First-principles data

| compound | system | functional | calculated Eg [eV] |
|---|---|---|---|
| Fe4Zn3 | film with its surfaces parallel to the (001) planes, ~10 Å thick ({100} of the parent cubic lattice), outermost Zn replaced by Ag | DFT (LDA) | 0.00 |